First-principles data

* cubic CaMg3F8 in Pm-3m: r2SCAN+D4 (remark: doubtful: it includes the strain energy of another functional's geometry) excess enthalpy over a mechanical mixture of Fm-3m CaF2 and Fm-3m MgF2 44.84 meV per atom